First-principles data

compound	system	theory	remark	quadrupole coupling C_Q of ¹⁷O [MHz]	field-gradient asymmetry η
reduced-density amorphous InGaZnO4 (ρ = 4.75 g cm⁻³)	O atom (bonded to 1 In, 1 Ga and 1 Zn; 3.85 Å from the defect) at interstitial H (charge +1; as a hydroxyl; nearest metals In at 2.5 Å, In at 2.5 Å, Zn at 2.6 Å, In at 2.7 Å and In at 2.7 Å)	r2SCAN	such values missed their lab check; a learned potential made the glass	4.06	0.18